Computed values

With ωB97X-D3(BJ), we obtain for the reactant complex of the gas-phase reaction Al(CH3CH(CH3)O)(CH3)2 + cyclo[OSiH2OSiH2] → Al(OSiH2OSiH2OCH(CH3)2)(CH3)2 (singlet; second reactant: a molecular model of a siloxane ring of two Si; surface modeled: silica) an entropy difference ΔS vs. free reactants (298 K, 1 bar) of -194.9 J/(mol K), a d(Al–Si) of the additional bond between the reactants of 2.72 Å, an Al-Si Mayer bond order (extra bond between the reactants) of 0.18, a d(Al–H) of the additional bond between the reactants of 1.70 Å, an Al-H Mayer bond order (extra bond between the reactants) of 0.49 and a Hirshfeld group charge Q of the atoms originating from the first reactant of 0.16 e.
Calculations on the reactant complex of the gas-phase ligand exchange SiCl(CH3)3 + BH3 → SiH(CH3)3 + BH2Cl (singlet) with ωB97X-D3(BJ) yield an entropy difference ΔS vs. free reactants (298 K, 1 bar) of -117.3 J/(mol K) and a Hirshfeld group charge Q of the atoms originating from the first reactant of 0.27 e.
Calculations on the reactant complex of the gas-phase protolysis RhCl(CO)2 + H2O2 → Rh(OOH)(CO)2 + HCl (singlet) with ωB97X-D3(BJ) yield an entropy difference ΔS vs. free reactants (298 K, 1 bar) of -166.5 J/(mol K) and a Hirshfeld group charge Q of the atoms originating from the first reactant of -0.10 e.
Calculations on the product complex of the gas-phase ligand exchange SiH2I2 + Al(C2H5)3 → SiHI2CH2CH3 + AlH(C2H5)2 (singlet) with ωB97X-D3(BJ) yield an entropy difference ΔS vs. free reactants (298 K, 1 bar) of -178.7 J/(mol K), a d(I–Al) of the additional bond between the reactants of 2.84 Å, an I-Al Mayer bond order (extra bond between the reactants) of 0.35 and a Hirshfeld group charge Q of the atoms originating from the first reactant of 0.08 e.
Calculations on an intermediate of the gas-phase protolysis RhF6 + HI → RhF5I + HF (quartet, whose only reacting bonds are the old Rh-F and the new H-F) with ωB97X-D3(BJ) yield an entropy difference ΔS vs. free reactants (298 K, 1 bar) of -98.4 J/(mol K), a d(F–I) of the shorter extra bond linking the two reactants of 2.42 Å, a Mayer bond order of the shorter additional F-I bond between the two reactants of 0.30, a F···I separation in the longer of the additional bonds joining the reactants of 2.46 Å, a F-I Mayer bond index for the longer of the additional bonds between the reactant fragments of 0.27 and a Hirshfeld group charge Q of the atoms originating from the first reactant of -0.66 e.
Calculations on the post-reactive complex for SiBr4 + AlCl3 → SiBr3Cl + AlBrCl2 (ligand exchange, gas phase) (singlet) with ωB97X-D3(BJ) yield an entropy difference ΔS vs. free reactants (298 K, 1 bar) of -145.6 J/(mol K), a d(Br–Al) of the additional bond between the reactants of 2.62 Å, a Br-Al Mayer bond order (extra bond between the reactants) of 0.42 and a Hirshfeld group charge Q of the atoms originating from the first reactant of 0.12 e.
Calculations on an intermediate complex in the gas-phase oxidative addition reaction of PtCl2(CO) with H2 yielding PtH2Cl2(CO) (singlet, with both the old and the new bonds) with ωB97X-D3(BJ) yield an entropy difference ΔS vs. free reactants (298 K, 1 bar) of -120.1 J/(mol K) and a Hirshfeld group charge Q of the atoms originating from the first reactant of -0.12 e.
With ωB97X-D3(BJ), we obtain for the product complex of the gas-phase reaction HfCp2Cl2 + Si(NH2)3 → HfCp2Cl + SiCl(NH2)3 (doublet; second reactant: a molecular model of a K centre, which is a threefold Si with an unpaired electron; surface modeled: silicon nitride) an entropy difference ΔS vs. free reactants (298 K, 1 bar) of -195.1 J/(mol K), a d(Hf–N) of the additional bond between the reactants of 2.41 Å, a Hf-N Mayer bond order (extra bond between the reactants) of 0.37, a Hirshfeld group charge Q of the atoms originating from the first reactant of -0.33 e and a spin density summed over the first reactant's atoms of 0.96.
Calculations on the product complex of the gas-phase silylation Rh(C2H4)2Cp + SiH4 → Rh(C2H4)2(SiH3) + CpH (singlet) with ωB97X-D3(BJ) yield an entropy difference ΔS vs. free reactants (298 K, 1 bar) of -145.5 J/(mol K) and a Hirshfeld group charge Q of the atoms originating from the first reactant of 0.05 e.
Calculations on the reactant complex (RC) for Al(CH3)3 + HN(CH3)2 → Al(N(CH3)2)(CH3)2 + CH4 (protolysis, gas phase) (singlet) with ωB97X-D3(BJ) yield an entropy difference ΔS vs. free reactants (298 K, 1 bar) of -167.1 J/(mol K) and a Hirshfeld group charge Q of the atoms originating from the first reactant of -0.33 e.
With ωB97X-D3(BJ), we obtain for the reactant complex of the gas-phase abstraction MoH2Cp2 + NH2 → MoHCp2 + NH3 (doublet) an entropy difference ΔS vs. free reactants (298 K, 1 bar) of -108.5 J/(mol K), a Hirshfeld group charge Q of the atoms originating from the first reactant of 0.03 e and a spin density summed over the first reactant's atoms of 0.01.
Calculations on the initial complex of Al(CH3)2Cl with BH3 on the gas-phase ligand-exchange pathway to AlH(CH3)2 + BH2Cl (singlet) with ωB97X-D3(BJ) yield an entropy difference ΔS vs. free reactants (298 K, 1 bar) of -159.8 J/(mol K), a d(Al–B) of the additional bond between the reactants of 2.13 Å, an Al-B Mayer bond order (extra bond between the reactants) of 0.36, a d(C–B) of the additional bond between the reactants of 1.70 Å, a C-B Mayer bond order (extra bond between the reactants) of 0.81 and a Hirshfeld group charge Q of the atoms originating from the first reactant of 0.20 e.
Calculations on the reactant complex of the gas-phase oxidative addition Mo(CH2CHCH2)Cp(CO) + SiH4 → MoH(CH2CHCH2)(SiH3)Cp(CO) (singlet) with ωB97X-D3(BJ) yield an entropy difference ΔS vs. free reactants (298 K, 1 bar) of -111.8 J/(mol K) and a Hirshfeld group charge Q of the atoms originating from the first reactant of 0.01 e.
Calculations on the product complex of the gas-phase reaction Hf(CH3O)3Cp + HOSiH2OSiH2OH → Hf(OSiH2OSiH2OH)(CH3O)3 + CpH (singlet; path: direct proton transfer from the second OH; second reactant: a molecular model of a pair of neighbouring silanols; surface modeled: silica) with ωB97X-D3(BJ) yield an entropy difference ΔS vs. free reactants (298 K, 1 bar) of -197.8 J/(mol K), a d(Hf–O) of the additional bond between the reactants of 2.39 Å, a Hf-O Mayer bond order (extra bond between the reactants) of 0.27 and a Hirshfeld group charge Q of the atoms originating from the first reactant of 0.17 e.
Calculations on the product complex of the gas-phase reaction HfCpCl3 + Si(NH2)4 → Hf(NH2)CpCl2 + SiCl(NH2)3 (singlet; second reactant: a molecular model of an amino group; surface modeled: silicon nitride) with ωB97X-D3(BJ) yield an entropy difference ΔS vs. free reactants (298 K, 1 bar) of -232.9 J/(mol K), a d(Hf–N) of the additional bond between the reactants of 2.35 Å, a Hf-N Mayer bond order (extra bond between the reactants) of 0.54 and a Hirshfeld group charge Q of the atoms originating from the first reactant of -0.28 e.
Calculations on the reactant complex of the gas-phase oxidative addition Ru(cod)(CO)2 + NH3 → RuH(NH2)(cod)(CO)2 (singlet; cod: 1,5-cyclooctadiene) with ωB97X-D3(BJ) yield an entropy difference ΔS vs. free reactants (298 K, 1 bar) of -155.6 J/(mol K) and a Hirshfeld group charge Q of the atoms originating from the first reactant of -0.25 e.
Calculations on an intermediate of the gas-phase ligand exchange Al(CH3CH(CH3)O)(CH3)2 + AlCl3 → Al(CH3)2Cl + Al(CH3CH(CH3)O)Cl2 (singlet, with both the old and the new bonds) with ωB97X-D3(BJ) yield an entropy difference ΔS vs. free reactants (298 K, 1 bar) of -200.6 J/(mol K) and a Hirshfeld group charge Q of the atoms originating from the first reactant of 0.10 e.
Calculations on the pre-reaction complex of the gas-phase reaction MoOCl4 + C6H5OH → MoO(OC6H5)Cl3 + HCl (singlet; second reactant: a molecular model of a phenolic hydroxyl; surface modeled: an oxidised carbon mask, or a resist) with ωB97X-D3(BJ) yield an entropy difference ΔS vs. free reactants (298 K, 1 bar) of -159.3 J/(mol K) and a Hirshfeld group charge Q of the atoms originating from the first reactant of -0.11 e.
Calculations on the product complex for the gas-phase protonolysis reaction HfF4 + HCl → HfClF3 + HF (singlet) with ωB97X-D3(BJ) yield an entropy difference ΔS vs. free reactants (298 K, 1 bar) of -112.1 J/(mol K) and a Hirshfeld group charge Q of the atoms originating from the first reactant of -0.01 e.
Calculations on the product complex of the gas-phase ligand exchange Nb((CH3)3CN)(N(CH3)2)3 + SiH2Cl2 → Nb((CH3)3CN)(N(CH3)2)2Cl + SiH2ClN(CH3)2 (singlet) with ωB97X-D3(BJ) yield an entropy difference ΔS vs. free reactants (298 K, 1 bar) of -220.1 J/(mol K), a d(N–Si) of the additional bond between the reactants of 1.99 Å, a N-Si Mayer bond order (extra bond between the reactants) of 0.54 and a Hirshfeld group charge Q of the atoms originating from the first reactant of 0.42 e.
With ωB97X-D3(BJ), we obtain for the post-reactive complex for TiCl4 + Al(C2H5)3 → Ti(C2H5)Cl3 + Al(C2H5)2Cl (ligand exchange, gas phase) (singlet) an entropy difference ΔS vs. free reactants (298 K, 1 bar) of -164.3 J/(mol K), a d(Cl–Al) of the additional bond between the reactants of 2.28 Å, a Cl-Al Mayer bond order (extra bond between the reactants) of 0.61 and a Hirshfeld group charge Q of the atoms originating from the first reactant of -0.07 e.
With ωB97X-D3(BJ), we obtain for the product complex of the gas-phase reaction Si(CH3)3(N(CH3)2) + Si(OH)3(Si(OH)3) → Si(CH3)3(Si(OH)3) + Si(OH)3(N(CH3)2) (singlet; second reactant: a molecular model of an oxygen vacancy, which is an Si-Si bond; surface modeled: silica) an entropy difference ΔS vs. free reactants (298 K, 1 bar) of -192.6 J/(mol K) and a Hirshfeld group charge Q of the atoms originating from the first reactant of 0.02 e.
Calculations on the post-reactive complex for SiH2Cl2 + Al(C2H5)3 → SiHCl2CH2CH3 + AlH(C2H5)2 (ligand exchange, gas phase) (singlet) with ωB97X-D3(BJ) yield an entropy difference ΔS vs. free reactants (298 K, 1 bar) of -172.1 J/(mol K), a d(Cl–Al) of the additional bond between the reactants of 2.54 Å, a Cl-Al Mayer bond order (extra bond between the reactants) of 0.31 and a Hirshfeld group charge Q of the atoms originating from the first reactant of 0.04 e.
Calculations on the reactant complex of the gas-phase protolysis NiCl2 + N2H4 → Ni(NH2NH)Cl + HCl (triplet) with ωB97X-D3(BJ) yield an entropy difference ΔS vs. free reactants (298 K, 1 bar) of -130.4 J/(mol K), a Hirshfeld group charge Q of the atoms originating from the first reactant of -0.26 e and a spin density summed over the first reactant's atoms of 1.91.
Calculations on the product complex of the gas-phase abstraction WH2Cp2 + H → WHCp2 + H2 (doublet) with ωB97X-D3(BJ) yield an entropy difference ΔS vs. free reactants (298 K, 1 bar) of -48.6 J/(mol K), a Hirshfeld group charge Q of the atoms originating from the first reactant of 0.01 e and a spin density summed over the first reactant's atoms of 0.99.
With ωB97X-D3(BJ), we obtain for the post-reactive complex for GeCl4 + AlH(CH3)2 → GeHCl3 + Al(CH3)2Cl (ligand exchange, gas phase) (singlet) an entropy difference ΔS vs. free reactants (298 K, 1 bar) of -148.5 J/(mol K), a d(Cl–Al) of the additional bond between the reactants of 2.57 Å, a Cl-Al Mayer bond order (extra bond between the reactants) of 0.32 and a Hirshfeld group charge Q of the atoms originating from the first reactant of -0.04 e.
Calculations on the product complex of the gas-phase reaction Hf(N(CH3)2)3Cp + Si(NH2)4 → Hf(NHSi(NH2)3)(N(CH3)2)2Cp + HN(CH3)2 (singlet; second reactant: a molecular model of an amino group; surface modeled: silicon nitride) with ωB97X-D3(BJ) yield an entropy difference ΔS vs. free reactants (298 K, 1 bar) of -212.4 J/(mol K) and a Hirshfeld group charge Q of the atoms originating from the first reactant of 0.13 e.
With ωB97X-D3(BJ), we obtain for an intermediate of the gas-phase reaction Al(CH3CH(CH3)O)(CH3)2 + cyclo[OSiH2OSiH2OSiH2] → Al(OSiH2OSiH2OSiH2OCH(CH3)2)(CH3)2 (singlet, with both the old and the new bonds; second reactant: a molecular model of a siloxane ring of three Si; surface modeled: silica) an entropy difference ΔS vs. free reactants (298 K, 1 bar) of -198.6 J/(mol K) and a Hirshfeld group charge Q of the atoms originating from the first reactant of 0.05 e.
With ωB97X-D3(BJ), we obtain for the pre-reaction complex of the gas-phase insertion NbI5 + SiF2 → Nb(SiF2I)I4 (singlet) an entropy difference ΔS vs. free reactants (298 K, 1 bar) of -161.7 J/(mol K), a d(Nb–F) of the additional bond between the reactants of 2.31 Å, a Nb-F Mayer bond order (extra bond between the reactants) of 0.23 and a Hirshfeld group charge Q of the atoms originating from the first reactant of 0.13 e.
With ωB97X-D3(BJ), we obtain for an intermediate of the gas-phase ligand exchange Ir(MeCp)(cod) + AlH3 → IrH(cod) + AlH2(MeCp) (singlet, with both the old and the new bonds; cod: 1,5-cyclooctadiene) an entropy difference ΔS vs. free reactants (298 K, 1 bar) of -167.5 J/(mol K), a d(Ir–Al) of the additional bond between the reactants of 2.42 Å, an Ir-Al Mayer bond order (extra bond between the reactants) of 0.59, a d(Ir–H) of the additional bond between the reactants of 1.74 Å, an Ir-H Mayer bond order (extra bond between the reactants) of 0.46 and a Hirshfeld group charge Q of the atoms originating from the first reactant of -0.13 e.
Calculations on the pre-reaction complex of the gas-phase reaction HfI4 + Si(NH2)(OSiH3)3 → Hf(NH2)I3 + SiI(OSiH3)3 (singlet; second reactant: a molecular model of an amino group on oxide; surface modeled: silicon oxynitride) with ωB97X-D3(BJ) yield an entropy difference ΔS vs. free reactants (298 K, 1 bar) of -239.1 J/(mol K), a d(Hf–O) of the additional bond between the reactants of 2.33 Å, a Hf-O Mayer bond order (extra bond between the reactants) of 0.29 and a Hirshfeld group charge Q of the atoms originating from the first reactant of -0.22 e.
With ωB97X-D3(BJ), we obtain for the product complex of the gas-phase reaction CoCp(CO)2 + SiCl(OSiH3)3 → CoCl(CO)2 + Si(OSiH3)3(cyclo[CHCHCHCHCH]) (singlet; second reactant: a molecular model of a chloride; surface modeled: silica) an entropy difference ΔS vs. free reactants (298 K, 1 bar) of -230.1 J/(mol K) and a Hirshfeld group charge Q of the atoms originating from the first reactant of 0.32 e.